* interstitial N₂ in a-InGaZnO₄ (cooling rate 3 K/ps), N₂ molecule with both N atoms unattached to metals, charge state 0: DFT-r2SCAN (remark: a learned potential made the glass) N-N bond length 1.096 Å, highest harmonic wavenumber of the defect's atoms, with the host held 2370 cm-1, mean Bader charge of that N -0.05 e